Computed values

Q: What does r2SCAN give for an O atom (bonded to 3 In and 1 Zn; 3.85 Å from the defect) at an O vacancy (charge 0; the missing O was bonded to 4 In; nearest metals In at 2.0 Å, In at 2.1 Å, In at 2.5 Å, In at 2.5 Å and Ga at 3.5 Å) in low-density amorphous InGaZnO$_{4}$ (5.53 g/cm³) (remark: not checked against measurements; a learned potential made the glass; with the core hole its sign may differ)?
A: The ΔE$_{B}$(O 1s, initial state) with respect to the pristine-film O average is 0.67 eV and the initial-state oxygen 1s core-electron binding energy minus that of the same atom without the defect is 0.27 eV.

Q: What does HSE06 ΔSCF on r²SCAN+rVV10 geometries give for an O atom (in H3O4Ru; bonded to H and Ru, and to Si of the surface; O-Ru 2.14 Å, O-surface Si 1.76 Å; one of 2 alike) of reacted RuO4 (split into ORu (on C and Si) and 3 × OH (with H from the slab, on Si)) on 4H-SiC(0001), with one H on each top Si atom (coverage 1.02 per nm²) (remark: not checked against measurements; other products may be lower)?
A: The ΔE$_{B}$(O 1s) relative to Ru-bonded O in RuO$_{4}$ gas is -2.47 eV.

Task: estimate the r2SCAN result for Si$_{Hf}$–Va$_{O}$ in HfO$_{2}$ (hafnium(IV) oxide) (#29) (lowest formation energy configuration for each q) (remark: the supercell may bias an open shell's anisotropy; not checked against measurements).
Answer: lowest principal elastic dipole moment at charge +1 and E$_{F}$ = E$_{v}$ (positive sign: defect expands the lattice) -23.9 eV, middle eigenvalue of the elastic dipole tensor, charge state +1, E$_{F}$ at the valence band maximum (positive for lattice expansion) -14.2 eV and maximum principal elastic dipole, charge +1, E$_{F}$ − E$_{VBM}$ = 0 (positive for expansion) -2.8 eV

Q: What does optB88-vdW//rev-vdW-DF2 give for CH$_{2}$OH* dissociation into CH$_{2}$* and OH* on the Al-terminated θ-CuAl$_{2}$(001) surface (remark: not checked against measurements)?
A: The reaction energy relative to isolated adsorbed species, without coadsorbate interactions is -2.05 eV.

Q: What does HSE06 (relaxed in HSE06) give for hydrogen interstitial (H_i) in a-In-Ga-Zn-O with In:Ga:Zn = 5:1:3 (E$_{F}$ at the CBM, referenced to ½H$_{2}$) (remark: a learned potential made the glass; not checked against measurements)?
A: The std. dev. over samples of E$_{f}$ at the most stable site, charge +1 is 0.14 eV and the standard deviation σ over samples of the formation energy E$_{f}$(q = -1) at each sample's most stable site, with q = -1 limited to hydride geometries is 0.33 eV.

Q: What does r²SCAN-D4//ωB97X-D3(BJ) give for the gas-phase dissociation CoCp(N2) → Co(N2) + Cp (remark: not checked against measurements; a ground state's spin is unsure)?
A: The bond dissociation energy D_0 is 3.81 eV.

Task: estimate the r²SCAN-D4//ωB97X-D3(BJ) result for the gas-phase dissociative electron attachment e⁻ + ZnMe(O2CH) → Zn(O2CH) + CH3⁻ (remark: not checked against measurements).
Answer: thermochemical threshold at 0 K 3.04 eV

Task: estimate the harmonic transition-state theory on optB88-vdW//rev-vdW-DF2 result for the surface reaction CHCHCHCO_ads → CHCHCH_ads + CO_ads over Rh(211) (remark: the same calculation in rev-vdW-DF2 missed its lab check on barriers).
Answer: 200 °C forward rate constant, log10(k/s⁻¹) 8.4, 300 °C forward rate constant, log10(k/s⁻¹) 9.4, 400 °C forward rate constant, log10(k/s⁻¹) 10.1 and log10(k$_{rev}$/s⁻¹) at 300 °C, per site at unit coverages 0.8

Q: What does a collision-limit estimate on CCSD(T)//PBE0-D3(BJ) give for the gas-phase reaction AlF2Cl → AlFCl + F (remark: not checked against measurements)?
A: The maximum possible log10 k∞ at 200 °C, k∞ in s⁻¹ is -53.9, the maximum possible log10 k∞ at 300 °C, k∞ in s⁻¹ is -41.4 and the maximum possible log10 k∞ at 400 °C, k∞ in s⁻¹ is -32.7.

Q: What does LAK on r²SCAN geometries give for crystalline InGaZnO$_{4}$ (R3m) at a substitutional F doping level of 1.4×10²¹/cm³ (O-site fraction 2.78%) (crystal with Ga and Zn in separate layers, periodic array of neutral dopants, site beside 1 Ga and 3 Zn, at the undoped r2SCAN lattice, site symmetry m, no spin-orbit coupling) (remark: the same calculation in HSE06 missed its lab check; another form is close in energy, and other methods may prefer it)?
A: The calculated ΔE$_{g}$ (undoped host, same electron density, jellium background) is 0.017 eV, the blue shift of the absorption edge of the undoped host at the same electron concentration in jellium is 1.343 eV, the electron effective mass from the plasma frequency (undoped host in jellium, same n) is 0.465 m₀ and the unscreened plasma energy E$_{p}$ of the undoped host with an equal conduction-electron density on a uniform positive background is 2.01 eV.

Task: estimate the scalar-relativistic LDA result for an isolated S⁰–Ir⁰ atom pair (lowest state found, head-on (180° c.m. scattering), c.m. energies) (remark: not checked against measurements; lacks spin-orbit coupling, which matters here).
Answer: classical turning point at 1 eV 1.545 Å, classical turning point at 3 eV 1.507 Å, classical turning point at 10 eV 1.410 Å, classical turning point at 30 eV 1.257 Å and classical turning point at 100 eV 1.037 Å

Q: What does r²SCAN+rVV10 give for the reaction MoO2Cl2 → MoO2Cl2* (in which the surface's O-Si bond parts) at a full inhibitor layer of aniline (bound by aniline → C6H6N* + H*; 1.4 per nm²) on dried a-SiO$_{2}$ with strained, exposed Si sites and 1.4 free OH/nm² (simulation cell cross-section 1.45 nm²) (remark: one patch of a glass that a learned potential made; the slab has a lower form)?
A: The transition-state O-Si distance of the reacting pairs, shorter of the two is 1.76 Å, the transition-state O-Si distance of the reacting pairs, longer of the two is 2.16 Å and the d$_{TS}$(Mo–O), reacting atoms is 2.04 Å.

Task: estimate the rev-vdW-DF2 result for N$_{2}$O adsorbed on a (0001) ruthenium surface already carrying 1.9 ethylcyclopentadienyl ligands per square nanometer (cell cross-section 1.59 nm^2).
Answer: adsorbate net charge from Bader charge analysis -1.31 e, adsorbate-induced work function change 0.07 eV and highest unscaled harmonic adsorbate frequency ω$_{max}$ 862 cm⁻¹

Task: estimate the rev-vdW-DF2//PBE0-D3(BJ) result for the gas-phase reaction SiBr2(CH3)2 → SiBr(CH2)(CH3) + HBr (remark: not checked against measurements).
Answer: reaction enthalpy at 298 K 303.6 kJ/mol

Q: What does r²SCAN-D4//ωB97X-D3(BJ) give for gaseous RhF3 (name: rhodium trifluoride) (remark: not checked against measurements)?
A: The first vertical ionization energy is 11.15 eV and the vertical EA is 2.60 eV.

Task: estimate the transition-state theory on optB88-vdW//r²SCAN+rVV10 result for MoO2Cl2 adsorbed on a full inhibitor layer of ethanol (bound by EtOH → C2H5O* + ½ H2; 5.4 per nm²), less one molecule per cell, on clean cobalt (0001) surface (1.47 nm² periodic slab, gas held at 10 Pa) (remark: not checked against measurements; the reference layer relaxed to a lower form; with estimated vibrations).
Answer: log10 of the equilibrium fractional coverage by the intact molecule at 400 °C, ignoring reactions 0.0

Q: What does PBEsol give for the P21/c monoclinic phase of Hf$_{0.5}$Zr$_{0.5}$O$_{2}$ with Ga dopants at 6.25% of cation sites and charge-neutralizing O vacancies at 1.56% of sites (lattice-matched to the polar phase's (001) plane under -2% biaxial strain, own minimum-energy orientation, cation disorder from a single Hf$_{15}$Zr$_{15}$Ga$_{2}$O$_{63}$ SQS) (remark: not checked against measurements)?
A: The minimum pseudocubic lattice parameter is 4.923 Å, the middle pseudocubic lattice parameter is 5.131 Å and the longest pseudocubic lattice constant is 5.352 Å.

Q: What does one-shot HSE06 on r²SCAN+rVV10 orbitals and geometries give for an m-HfO$_{2}$ ($\bar{1}$11) slab in vacuum (P21/c, 6 cation layers) (clean surfaces, 2 Dy substituting for Hf and 1 O vacancy per 44 Å² cell, dopants in the central layers) (remark: not checked against measurements; the k-mesh can miss a band edge; 4f levels left out)?
A: The ionization energy (IE) on the side with the higher vacuum energy is 7.61 eV, the ionization energy of the surface with the lower vacuum level is 7.09 eV, the electron affinity referenced to the higher of the slab's two vacuum levels is 2.97 eV, the electron affinity of the surface with the lower vacuum level is 2.46 eV and the calculated E$_{g}$ (counting any surface states) is 4.6 eV.

Task: estimate the LAK on r²SCAN geometries result for an O atom (bonded to 2 In and 2 Zn; 3.12 Å from the defect) at interstitial H (charge +1; as a hydroxyl; nearest metals In at 2.6 Å, In at 2.7 Å, In at 2.8 Å, Ga at 2.8 Å and In at 2.9 Å) in non-crystalline In–Ga–Zn oxide with [In]:[Ga]:[Zn] = 3:1:2 (remark: such values missed their lab check; a learned potential made the glass).
Answer: C_Q (e²qQ/h) of ¹⁷O 2.32 MHz

Q: What does transition-state theory on HSE06-D3(BJ)//r²SCAN+rVV10 give for the reaction SiH2* → SiH* + H* (decomposition of an adsorbed fragment; the group's H moves to a surface Ge atom that is bonded to its site) bridging neighbouring atoms of two dimers in one row (Ge and Sn) on otherwise clean Ge(001)-2×1 (2.56 nm² cell) (remark: r2SCAN+rVV10 missed its lab check on barriers; the surface rearranged as it relaxed)?
A: The log10 of the rate coefficient in s⁻¹ for crossing the barrier from the path's starting point at 300 °C is 4.9, the log10 of the rate coefficient in s⁻¹ for crossing the barrier from the path's starting point at 400 °C is 6.2 and the log10 of the rate coefficient in s⁻¹ for crossing the barrier from the path's starting point at 500 °C is 7.1.

Q: What does transition-state theory on optB88-vdW//r²SCAN+rVV10 give for the reaction N-H* + Ru(EtCp)2 → N-Ru(EtCp)* + EtCpH (Ru(EtCp)2 = bis(ethylcyclopentadienyl)ruthenium) at a full inhibitor layer of 1,2,4-triazole (bound by triazole + NH2* → C2H2N3* + NH3; 3.4 per nm²) on amorphous Si3N4 with 4.3 NH2 and 4.3 NH per nm² (1.16 nm² cell, gas at 10 Pa) (remark: not checked against measurements; its edge-sharing tetrahedra may be unusually reactive; one patch of a glass that a learned potential made; the slab has a lower form; with estimated vibrations)?
A: The Arrhenius parameter E$_{a}$ for the rate constant from the adsorbed state at 250 °C is 3.01 eV, the log10[k(250 °C)/s⁻¹] for the adsorbed precursor state reacting is -16.1, the log10(k$_{rev}$/s⁻¹) at 250 °C is 2.4, the Arrhenius activation energy for product desorption into the gas phase at 250 °C is 0.86 eV, the log10 k$_{des}$ (k$_{des}$ in s⁻¹) for the gaseous product at 250 °C is 10.2 and the log10 of the reactive sticking coefficient at 250 °C is -25.0.

Q: What does PBEsol give for polar Pca2₁ orthorhombic ZrO$_{2}$ (single-domain (011) epitaxial film at +2% in-plane biaxial strain, 1 ∥ long axis, 3 ∥ polarization defined relative to the fluorite phase) (remark: not checked against measurements)?
A: The C$_{11}$ is 274 GPa, the C$_{22}$ is 343 GPa, the C$_{33}$ is 344 GPa, the C$_{23}$ is 108 GPa, the C$_{13}$ is 74 GPa and the C$_{12}$ is 100 GPa.

Task: estimate the r²SCAN+rVV10 result for a substrate-free TiO$_{2}$ film (tetragonal rutile, P42/mnm) with (110) orientation and 6 layers of cations (clean slab) (remark: not checked against measurements).
Answer: mean QTAIM charge of the cations in cation plane 1 from the surface (top and bottom averaged) 2.31 e, mean QTAIM charge of the cations in cation plane 2 from the surface (top and bottom averaged) 2.35 e and mean QTAIM charge of the cations in cation plane 3 from the surface (top and bottom averaged) 2.35 e

Q: What does HSE06 give for H$_{i}$ in monoclinic diarsenic triselenide?
A: The nearest-neighbour H–Se distance, charge state +1 is 1.50 Å and the nearest-neighbour H–As distance, charge state -1 is 1.55 Å.

Q: What does r2SCAN give for a vacant O site near the interface of orthorhombic-phase Hf$_{0.5}$Zr$_{0.5}$O$_{2}$(100) on amorphous SiO$_{2}$ (1.8 Å into the amorphous SiO2 from interface 1, total charge 0, reaction: Si-Si + a free H atom → Si• + H-Si, or a bridge of H) (remark: one path at one site in one model; an end point may not be fully relaxed; may include a change elsewhere in the stack; more than one step, with one saddle converged; the path dips below its end; only H's modes are counted; not checked against measurements)?
A: The vibrational zero-point term in the forward activation barrier for ¹H is -0.003 eV, the zero-point energy correction to the forward activation energy, with deuterium is -0.002 eV, the ZPVE correction to the reverse reaction barrier with H is -0.190 eV, the ZPE correction to the reverse activation energy (D) is -0.134 eV, the change in reaction energy due to zero-point energy, for hydrogen is 0.186 eV and the zero-point energy contribution to ΔE of reaction, with deuterium is 0.132 eV.

Q: What does PBEsol on r²SCAN+rVV10 geometries give for perovskite SrTiO3 with 1 Sc for Ti and 1 interstitial H in 8 formula units (lowest arrangement found, stress-free, space group P1, pseudocubic axes a ≤ b ≤ c) (remark: not checked against measurements)?
A: The mean Born effective charge Z*$_{aa}$ of Sc is 4.79 e, the mean scandium dynamical effective charge along the b axis is 5.08 e, the average c-axis Born charge of scandium is 5.17 e, the mean Born effective charge Z*$_{aa}$ of O is -3.01 e, the mean oxygen dynamical effective charge along the b axis is -2.95 e and the average c-axis Born charge of oxygen is -2.95 e.

Q: What does ωB97M-V//ωB97X-D3(BJ) give for the gas-phase dissociation Ga(allyl)Me⁺ → Ga(allyl)⁺ + CH3 (remark: not checked against measurements)?
A: The 0 K dissociation energy is 2.52 eV.

Q: What does r²SCAN+rVV10 on rescaled r²SCAN geometries give for H trapped at a vacancy of Ru in RuO2 (P42/mnm) (H next to 1 O, including the vacancy's formation, H taken from H2 gas, removed Ru referred to the pure element) (remark: not checked against measurements; run without spin, though r2SCAN would give the crystal moments; it has a very soft mode at the vacancy, so its vibrations are rough)?
A: The ΔE$_{sol}$ (with r2SCAN ZPE correction) is 2.48 eV.

Task: estimate the harmonic transition-state theory on RPBE//rev-vdW-DF2 result for the reaction Co(Cp)* + H* → Co* + CpH* on Al/Co-terminated CoAl(110) (remark: may include the slab's own magnetism; the program warned about an electronic state; the saddle is only one stage's, and another may be higher; the barrier may be too low, as DFT didn't follow the whole path; DFT didn't follow the whole path).
Answer: log10(k$_{rev}$/s⁻¹) at 300 °C, per site at unit coverages 5.0

Q: What does PBE0-D3(BJ)//ωB97X-D3(BJ) give for the gas-phase dissociation SnH2Cl2 → SnHCl2 + H (remark: not checked against measurements)?
A: The bond dissociation energy D_0 is 2.90 eV.

Task: estimate the PBEsol ΔSCF on r²SCAN+rVV10 geometries result for a surface Ti atom (bonded to 5 N, and to C of the adsorbate; level with the adsorbate-free surface's top heavy atom; one of 2 alike) beside intact adsorbed thiophene on clean TiN(100) surface (adsorbed at a surface density of 0.86 × 10¹⁴ per cm²) (remark: its lab check passed, but had no case like this; its calibration, in a metal, may not carry over).
Answer: Fermi-referenced Ti 2p3/2 XPS binding energy calibrated to a single measured peak 454.93 eV

Task: estimate the DD-RSH-CAM result for Cr$_{B}$ in zinc blende boron monophosphide (remark: less sure for a partly filled d or f shell; this method missed its lab check).
Answer: trap level E$_{t}$ − E$_{v}$ (+/0) 0.69 eV, trap depth E$_{c}$ − E$_{t}$ (+/0) 1.26 eV, trap level E$_{t}$ − E$_{v}$ (0/−) 1.49 eV and trap depth E$_{c}$ − E$_{t}$ (0/−) 0.46 eV